DFT results

Within transition-state theory on r2SCAN+rVV10 (no better than guessing on published processes), the initial uptake of Mo(CO)6 with no inhibitor on pair of bare Pt(111) and, as its reference, amorphous SiO2 with 4.1 OH/nm² (at 10 Pa precursor) (remark: this method missed its lab check on sticking probabilities; first steps on ideal surfaces, not a film's selectivity; one patch of a glass that a learned potential made; the slab has a lower form; this approach missed its lab check on selectivity; uptake on Pt(111) may be too high) is found to have a log10 of the uptake rate on Pt(111) over that on SiO2 (150 °C) of 9.9, a log10 of the uptake rate on Pt(111) over that on SiO2 (250 °C) of 8.8 and a log10 of the uptake rate on Pt(111) over that on SiO2 (350 °C) of 8.1.